DFT results

According to r²SCAN, NaScZn4As4 (P2/m) (remark: doubtful: the gap is so narrow that the bands may be inverted) has a m$_e$* of 0.33 m0.
According to r²SCAN, TiFe$_2$CdO$_6$ (R3) has a maximum atom-resolved spin moment of 4.040 Bohr magnetons.
At the WC level, Nb$_4$P$_2$O (P-6m2) shows a mean atomic volume of 16 Å^3/atom.
At the PBE0@PBE level, Rb$_2$GeS$_3$ (C2/m) shows a calculated band-gap energy of 4.0 eV.
According to GGA-PBE, calcium carbonate (Pnma) (+2% uniaxial strain along [001]) (remark: doubtful) has a hole effective mass m$_h$* harmonically averaged over directions of 2.886 m0.
At the MACE-MPA-0 (machine-learned potential) level, L10 PdPt (P4/mmm) (-0.5% biaxial strain in the (001) plane) shows a mean atomic volume of 15 Å^3/atom.
According to GGA-PBE, Fe$_2$OF$_3$ (Pmn2$_1$) (remark: not the ground state; doubtful) has a density of electronic states g(E) within roughly 0.4 eV on either side of the Fermi level of 0.654 states/eV per atom, a spin polarization around the Fermi energy of -87.31 % and an energy relative to the Amm2 phase of 17.22 meV per atom.
According to GGA-PBEsol, Ni$_3$Pt$_2$Ru$_3$ (P4mm) has a density of electronic states g(E) within roughly 0.2 eV on either side of the Fermi level of 1.293 states/eV per atom.
At the GGA-PBE level, W$_4$Ti (Fmmm) (+0.8% biaxial strain in the (001) plane) shows a density of electronic states g(E) within roughly 0.2 eV on either side of the Fermi level of 0.688 states/eV per atom, an E$_{strain}$ of 3.025 meV per atom and a mean in-plane stress σ$_∥$ (positive = tensile) of 3.515 GPa.
At the MACE-MPA-0 (machine-learned potential) level, Hf$_3$WO$_8$ (Cmmm) shows a mean atomic volume of 13 Å^3/atom.
At the LDA level, GeSnSSe (R3m) (+2% biaxial strain in the (0001) plane) shows a mean atomic volume of 23 Å^3/atom.
According to GGA-PBEsol, TiZrN$_2$O (Cm) (at 5 GPa) has a d$_{max}$ from N to its first coordination shell of 2.288 Å and a volumetric strain of -2.016 %.
At the PET-OMAD-S (machine-learned potential) level, rock-salt HfC (Fm-3m) (+2% biaxial strain in the (001) plane) shows a mean atomic volume of 13 Å^3/atom.
At the GGA-PBE level, CsCl-type CsAu (Pm-3m) shows a hole effective mass m$_h$* harmonically averaged over directions of 0.225 m0.
At the GGA-PBEsol level, TaTiSi$_2$ (Immm) shows a mean atomic volume of 15 Å^3/atom.
According to PET-OMat-S (machine-learned potential), Zn$_7$S$_4$Se$_3$ (R3m) (remark: without LO-TO splitting) has a highest-frequency Γ mode without LO–TO splitting of 319 1/cm.
According to GGA-PBE, AlBi3O6 (R3) has an E$_{form}$ of -1.5 eV/atom.
According to GGA-PBEsol, SnTi$_2$Sr$_3$O$_9$ (P4/mmm) (-0.8% uniaxial strain along [001]) has a unit-cell parameter a of 3.966 Å, a lattice constant c of 11.74 Å, a density ρ of 5.584 g cm⁻³, an average distance from each atom to its closest neighbor of 2.111 Å, a shortest O–neighbor distance in the first coordination shell of 1.906 Å and a d$_{max}$ from O to its first coordination shell of 2.048 Å.
At the GGA-PBE level, In4Sn (C2/m) (-0.75% biaxial strain in the (001) plane) shows a unit-cell parameter a of 5.579 Å, a lattice parameter b of 3.515 Å, a lattice constant c of 13.73 Å, a density ρ of 7.129 g cm⁻³, an average distance from each atom to its closest neighbor of 3.297 Å and a shortest In–neighbor distance in the first coordination shell of 3.297 Å.
According to GGA-PBE, NbZrN$_2$ (P4/mmm) (-1% uniaxial strain along [110]) has a mean lateral strain ε$_{lat}$ of 0.176 %.
According to HSE06@PBE, ordered W$_{0.75}$Mo$_{0.25}$SeTe (Pm) (+1.2% uniaxial strain along [100]) has a calculated minimum vertical band gap of 1.364 eV.
At the GGA-PBE level, ordered In$_{0.5}$Ga$_{0.5}$P (P-4m2) (on the lattice of InGaAs2) (remark: doubtful) shows a C44 of 38.50 GPa, a polycrystalline Poisson's ratio ν (Hill average) of 0.150, an aggregate compressional wave velocity V$_P$ of 4.490 km s⁻¹, a transverse elastic wave velocity in the polycrystal of 2.881 km s⁻¹ and a Debye temperature from elastic constants of 314.4 K.
According to PBE+U, FePbRbF$_5$ (Imma) has a net magnetization of 0.6 μB/atom.
According to r2SCAN+D4, Ga$_3$AlAs$_3$Bi (Amm2) has an E$_{form}$ of -0.3 eV/atom.
According to GGA-PBE, PtPdSi2 (Pmc21) (+0.75% uniaxial strain along [010]) has a mean atomic volume of 15 Å^3/atom.
At the GGA-PBEsol level, HfSi3O8 (P3) (on the lattice of GeSi3O8) shows a m$_e$* of 0.58 m0.
According to GGA-PBEsol, ordered Ta$_{1.5}$Nb$_{1.5}$Si$_2$ (Amm2) (+0.8% biaxial strain in the (001) plane) has a density of electronic states g(E) within roughly 0.2 eV on either side of the Fermi level of 0.639 states/eV per atom.
At the PET-OMat-S (machine-learned potential) level, ZrNb2TaSi8 (C222) shows an E$_{form}$ of -0.5 eV/atom.
At the GGA-PBEsol level, Ge$_3$Hf$_3$N$_8$ (Pm) shows a calculated minimum vertical band gap of 1.412 eV.
According to r²SCAN, Al$_2$BiVO$_6$ (R3) (on the lattice of ScBiAl2O6) has a net magnetization of 0.2 μB/atom.
At the WC level, InGaN2 (P3m1) (at 9 GPa) (remark: without LO-TO splitting) shows a highest-frequency Γ mode without LO–TO splitting of 693 1/cm.
According to GGA-PBE, Zn3InGaO6 (R3m) has a mean atomic volume of 13 Å^3/atom.